Computed values

We ran PET-OMat-S (machine-learned potential) on ordered Sn0.75Ge0.25C (space group Pm, no. 6) and found that its mixing energy relative to GeC and SnC in the R-3m structure is 48.31 meV per atom.